With r²SCAN with HSE06's shift, we obtain for Al0.71B0.22Zr0.07O1.53 glass (remark: a learned potential made the glass) a calculated Tauc-plot optical bandgap of 5.63 eV and a RI at 633 nm of 1.678. With r²SCAN with HSE06's shift, we obtain for amorphous Hf38Zr29La21Mg12 oxide (remark: a learned potential made the glass) a calculated Tauc-plot optical bandgap of 5.34 eV and a RI at 633 nm of 2.076. With r²SCAN+rVV10, we obtain for Se0.52Ge0.48 glass (remark: a learned potential made the glass) a ρ of 4.746 g/cm3, a tensile modulus of 29.4 GPa, an average coordination number of 2.96, a bond length averaged over all bonds of 2.491 Å and a ΔE_form of -0.134 eV per atom. Calculations on Sn0.38Zn0.31In0.18Ge0.13O1.6 glass with r2SCAN (remark: a learned potential made the glass) yield a static relative permittivity ε_r of 12.9. With r²SCAN+rVV10, we obtain for Si0.95B0.05O1.98 glass (remark: a learned potential made the glass) a ρ of 2.239 g/cm3, a tensile modulus of 64.5 GPa, an average coordination number of the cations of 3.95, a bond length averaged over all bonds of 1.611 Å and a ΔE_form of -2.95 eV per atom. With r²SCAN with HSE06's shift, we obtain for Se0.6Ge0.21Sb0.1Te0.09 glass (remark: a learned potential made the glass) a RI at 1550 nm of 2.728. Calculations on La0.73Ba0.17Hf0.1O1.47 glass with r²SCAN+rVV10 (remark: a learned potential made the glass) yield a ρ of 6.311 g/cm3, a tensile modulus of 72.2 GPa, an average coordination number of the cations of 6.27, a bond length averaged over all bonds of 2.473 Å and a ΔE_form of -3.56 eV per atom. Calculations on silicon aluminum magnesium tantalum oxynitride glass (Al/(Si+Al+Mg+Ta) = 0.3, Mg/(Si+Al+Mg+Ta) = 0.19, Ta/(Si+Al+Mg+Ta) = 0.12, N/(N+O) = 0.2) with r2SCAN (remark: a learned potential made the glass) yield a calculated band gap including tail states of 3.29 eV. With r²SCAN+rVV10, we obtain for Ta0.73La0.27O2.23 glass (remark: a learned potential made the glass) a ρ of 7.248 g/cm3, a tensile modulus of 82.2 GPa, an average coordination number of the cations of 6.14, a bond length averaged over all bonds of 2.142 Å and a ΔE_form of -3.24 eV per atom. With r²SCAN+rVV10, we obtain for silicon boron aluminum lanthanum oxynitride glass (B/(Si+B+Al+La) = 0.24, Al/(Si+B+Al+La) = 0.18, La/(Si+B+Al+La) = 0.17, N/(N+O) = 0.18) (remark: a learned potential made the glass) a ρ of 3.336 g/cm3, a tensile modulus of 83.4 GPa, an average coordination number of the cations of 4.39, a bond length averaged over all bonds of 1.902 Å and a ΔE_form of -2.69 eV per atom. Calculations on amorphous B61Si26Li13 oxide with r²SCAN with HSE06's shift (remark: a learned potential made the glass) yield a calculated Tauc-plot optical bandgap of 7.65 eV and a RI at 633 nm of 1.480. With r²SCAN+rVV10, we obtain for amorphous Zn60Si22Sn18 oxide (remark: a learned potential made the glass) a ρ of 5.020 g/cm3, a tensile modulus of 93.6 GPa, an average coordination number of the cations of 4.49, a bond length averaged over all bonds of 1.936 Å and a ΔE_form of -1.99 eV per atom.